Simulation summary

When Li migration by the vacancy mechanism in Mo2C [Pbcn] (on Mo's site, paired with a vacancy of Mo, axes a < c < b) is calculated with optB86b-vdW on r2SCAN geometries (remark: not checked against measurements; activation energies built on it missed their lab check), the migration barrier (along [100]) is 2.91 eV, the upper bound on the migration barrier (within the (010) plane) is 3.03 eV, the upper bound on the migration barrier (in all three dimensions) is 3.03 eV and the top of the highest hop in which the guest moves (above the lowest guest-vacancy pair) is 1.35 eV.
We ran r2SCAN on Cd diffusing by the vacancy mechanism in RuTi [Pm-3m, cubic] (on Ru's site, paired with a vacancy of Ru) (remark: not checked against measurements; an upper bound; activation energies built on it missed their lab check) and found that its migration barrier (in all three dimensions) is 4.14 eV and its top of the highest hop in which the guest moves (above the lowest guest-vacancy pair) is 1.75 eV.
When Cd diffusing by the vacancy mechanism in IrAl [Pm-3m, cubic] (on Ir's site, paired with a vacancy of Ir) is calculated with optB86b-vdW on r2SCAN geometries (remark: not checked against measurements; an upper bound; activation energies built on it missed their lab check), the migration barrier (in all three dimensions) is 4.35 eV and the top of the highest hop in which the guest moves (above the lowest guest-vacancy pair) is 1.18 eV.
When Ag interstitial migration in TaB2 [P6/mmm, hexagonal] is calculated with optB86b-vdW on r2SCAN geometries (remark: not checked against measurements), the migration barrier (within the (001) plane) is 3.47 eV, the upper bound on the migration barrier (in all three dimensions) is 4.34 eV, the solution energy at the highest saddle (against bulk Ag) is 12.69 eV, the energy of the true interstitial above the lowest form, where it takes a host atom's site is 4.19 eV and the migration barrier as a true interstitial, never resting on a host atom's site is 0.12 eV.